First-principles data

We ran PBEsol on HSE06 geometries on V_{Ga}-H_{i} in alpha-GaN (charge 0, spin 1, about Cs symmetry, nucleus: Ga with 4 N at 1.93 to 1.94 Å, 1.94 Å from the atom with the most spin, mean of 2 alike) (remark: the isotropic part lacks core polarization) and found that its A_iso(⁶⁹Ga) is -38.9 MHz and its anisotropic part (A∥ − a_iso)/2 of the ⁶⁹Ga hyperfine interaction is 1.78 MHz.